Computed values

compound  case  theory  remark  non-dissociative adsorption energy (negative if bound) [eV]
methylated amorphous SiO2 (a model of SiOCH), with 2.8 Si-CH3 and 1.4 OH per nm², carrying the product of O-H* + Ru(PhEt)(Et-chd) → O-Ru(PhEt)(Et-chd·H)*  H2 adsorbed, simulation cell cross-section 1.45 nm²  HSE06-D3(BJ)//r2SCAN+rVV10  not checked against measurements; one patch of a glass that a learned potential made; the slab may have a lower form  -0.07